Calculated properties

According to rev-vdW-DF2//r2SCAN+rVV10, the removal of one surface atom as AsO(g) on initially clean GaAs(110) after adsorption of 17.7 O atoms per nm² (surface unit cell of 1.35 nm²) (remark: not checked against measurements; a rebuilt layer, which a real surface needn't reach; an upper bound) has a removal energy of the most easily removed site found, with surface species providing any ligands of 3.57 eV. At the rev-vdW-DF2//r2SCAN+rVV10 level, the removal of one surface atom as Si(g) on N-adsorbed Si(100) (θ = 13.5 N/nm², clean starting surface: p(2×2), buckled dimers) (surface unit cell of 1.18 nm²) (remark: not checked against measurements; a rebuilt layer, which a real surface needn't reach; an upper bound) shows a removal energy of the most easily removed site found, with surface species providing any ligands of 5.39 eV. At the RPBE//r2SCAN+rVV10 level, the removal of one surface atom as H2O(g) on amorphous SiO₂ with free OH (rearranged, 5.5 HCl adsorbed per nm²) (surface unit cell of 1.45 nm²) (remark: not checked against measurements; a rebuilt layer, which a real surface needn't reach; an upper bound; one patch of a glass that a learned potential made) shows a removal energy of the most easily removed site found, with surface species providing any ligands of 0.92 eV. At the HSE06//r2SCAN+rVV10 level, the removal of one surface atom as CCl4(g) on diamond(111), with one H on each top C atom, after replacing 13.7 H per nm² by Cl (surface unit cell of 0.88 nm²) (remark: not checked against measurements; an upper bound; this coverage is unstable against its neighbours, or a lower structure was missed) shows a removal energy of the most easily removed site found, with surface species providing any ligands of 0.49 eV. According to RPBE//r2SCAN+rVV10, the removal of one surface atom as SiO(g) on NiSi(010) (Pnma, b < a and b < c) with 0.9 O atoms per nm² adsorbed on the clean surface (surface unit cell of 1.13 nm²) (remark: not checked against measurements; a rebuilt layer, which a real surface needn't reach; an upper bound; the starting surface has a lower form) has a removal energy of the most easily removed site found, with surface species providing any ligands of 3.11 eV. At the rev-vdW-DF2//r2SCAN+rVV10 level, the removal of one surface atom as Rh(g) on initially clean Rh(111) after adsorption of 4.0 O atoms per nm² (surface unit cell of 0.75 nm²) (remark: not checked against measurements; an upper bound; r2SCAN+rVV10's magnetism here may be an artefact) shows a removal energy of the most easily removed site found, with surface species providing any ligands of 7.61 eV. According to HSE06//r2SCAN+rVV10, the removal of one surface atom as CI4(g) on 4H-SiC(112̄0), clean before adsorbing 7.5 I nm⁻² (surface unit cell of 1.07 nm²) (remark: not checked against measurements; an upper bound) has a removal energy of the most easily removed site found, with surface species providing any ligands of 4.24 eV. According to r2SCAN+rVV10, the removal of one surface atom as SiBr4(g) on β-Si₃N₄(101̄0) slab with 6.8 HBr adsorbed per nm² of its initially bare face (surface unit cell of 1.32 nm²) (remark: not checked against measurements; a rebuilt layer, which a real surface needn't reach; an upper bound) has a removal energy of the most easily removed site found, with surface species providing any ligands of 2.13 eV. At the HSE06//r2SCAN+rVV10 level, the removal of one surface atom as GeH3(g) on H-terminated Ge(110) (one H per top Ge atom) with 1.5 HCl per nm² adsorbed (surface unit cell of 1.36 nm²) (remark: not checked against measurements; a rebuilt layer, which a real surface needn't reach; an upper bound) shows a removal energy of the most easily removed site found, with surface species providing any ligands of 2.56 eV. According to r2SCAN+rVV10, the removal of one surface atom as Ag(g) on initially clean Ag(111) after adsorption of 20.8 H atoms per nm² (surface unit cell of 0.86 nm²) (remark: not checked against measurements; a rebuilt layer, which a real surface needn't reach; an upper bound) has a removal energy of the most easily removed site found, with surface species providing any ligands of 3.64 eV. According to r2SCAN+rVV10, the removal of one surface atom as CoCl3(g) on initially clean Co(0001) after adsorption of 9.5 Cl atoms per nm² (surface unit cell of 0.63 nm²) (remark: not checked against measurements; an upper bound) has a removal energy of the most easily removed site found, with surface species providing any ligands of 4.52 eV. According to RPBE//r2SCAN+rVV10, the removal of one surface atom as TaCl3(g) on initially bare Ta(110), after adsorbing 9.8 Cl per nm² (0.92 nm² cell) (remark: not checked against measurements; an upper bound) has a removal energy of the most easily removed site found, with surface species providing any ligands of 4.32 eV. At the r2SCAN+rVV10 level, the removal of one surface atom as InBr3(g) on initially bare InP(110), after adsorbing 5.4 Br per nm² (1.47 nm² cell) (remark: not checked against measurements; a rebuilt layer, which a real surface needn't reach; an upper bound) shows a removal energy of the most easily removed site found, with surface species providing any ligands of 3.22 eV. At the RPBE//r2SCAN+rVV10 level, the removal of one surface atom as GeCl4(g) on H-capped Si₀.₅Ge₀.₅(100)-(2×1) (one H per dimer atom) after uptake of 3.3 HCl per nm² (surface unit cell of 1.23 nm²) (remark: not checked against measurements; a rebuilt layer, which a real surface needn't reach; an upper bound; one random arrangement of the alloy) shows a removal energy of the most easily removed site found, with surface species providing any ligands of 2.81 eV. According to r2SCAN+rVV10, the removal of one surface atom as HfBr4(g) on rearranged bare monoclinic HfO₂(001) after adsorption of 8.5 HBr/nm² (surface unit cell of 1.05 nm²) (remark: not checked against measurements; a rebuilt layer, which a real surface needn't reach; an upper bound) has a removal energy of the most easily removed site found, with surface species providing any ligands of 2.77 eV. At the r2SCAN+rVV10 level, the removal of one surface atom as GaCl3(g) on initially clean GaN(101̄0) after adsorption of 12.2 Cl atoms per nm² (surface unit cell of 0.99 nm²) (remark: not checked against measurements; a rebuilt layer, which a real surface needn't reach; an upper bound) shows a removal energy of the most easily removed site found, with surface species providing any ligands of 2.02 eV. At the rev-vdW-DF2//r2SCAN+rVV10 level, the removal of one surface atom as WOCl4(g) on W(110), with half a layer of O in threefold hollows (2×1), after adsorbing 10.6 Cl per nm² (1.13 nm² cell) (remark: not checked against measurements; a rebuilt layer, which a real surface needn't reach; an upper bound) shows a removal energy of the most easily removed site found, with surface species providing any ligands of 3.46 eV. At the RPBE//r2SCAN+rVV10 level, the removal of one surface atom as Zr(g) on initially clean ZrN(100) with 9.5 nm⁻² of N replaced, each by 2 O (surface unit cell of 0.84 nm²) (remark: not checked against measurements; a rebuilt layer, which a real surface needn't reach; an upper bound; the slab may be too thin) shows a removal energy of the most easily removed site found, with surface species providing any ligands of 7.22 eV. At the RPBE//r2SCAN+rVV10 level, the removal of one surface atom as Ru(g) on initially clean Ru(101̄0) after adsorption of 13.1 N atoms per nm² (surface unit cell of 0.92 nm²) (remark: not checked against measurements; a rebuilt layer, which a real surface needn't reach; an upper bound; r2SCAN+rVV10's magnetism here may be an artefact) shows a removal energy of the most easily removed site found, with surface species providing any ligands of 6.18 eV. According to RPBE//r2SCAN+rVV10, the removal of one surface atom as AlF3(g) on hydroxylated α-Al2O3(1-102), with 4.1 terminal OH and 4.1 bridging OH per nm², after replacing 8.2 OH per nm² by F (surface unit cell of 1.22 nm²) (remark: not checked against measurements; a rebuilt layer, which a real surface needn't reach; an upper bound; the starting surface has a lower form) has a removal energy of the most easily removed site found, with surface species providing any ligands of 3.70 eV. At the rev-vdW-DF2//r2SCAN+rVV10 level, the removal of one surface atom as SrF2(g) on initially bare tetragonal SrTiO3(001), TiO2-ended, after replacing 0.8 O per nm² by 2 F each (1.21 nm² cell) (remark: not checked against measurements; an upper bound) shows a removal energy of the most easily removed site found, with surface species providing any ligands of 5.34 eV. At the HSE06//r2SCAN+rVV10 level, the removal of one surface atom as H2O(g) on rutile-type SnO₂(110) with an adsorbed coverage of 3.1 H per nm² on the initially bare surface (surface unit cell of 1.29 nm²) (remark: not checked against measurements; a rebuilt layer, which a real surface needn't reach; an upper bound; electrons probably enter the slab's conduction band, so it's sensitive to the cell and method; sensitive to the slab's thickness) shows a removal energy of the most easily removed site found, with surface species providing any ligands of 2.23 eV. According to rev-vdW-DF2//r2SCAN+rVV10, the removal of one surface atom as IrO2(g) on initially bare Ir(111), after adsorbing 3.9 O per nm² (0.76 nm² cell) (remark: not checked against measurements; an upper bound) has a removal energy of the most easily removed site found, with surface species providing any ligands of 6.76 eV. At the RPBE//r2SCAN+rVV10 level, the removal of one surface atom as GeCl4(g) on initially clean rutile GeO₂(110) with 5.6 O atoms per nm² each replaced by 2 Cl atoms (surface unit cell of 1.07 nm²) (remark: not checked against measurements; a rebuilt layer, which a real surface needn't reach; an upper bound; sensitive to the slab's thickness) shows a removal energy of the most easily removed site found, with surface species providing any ligands of -0.32 eV.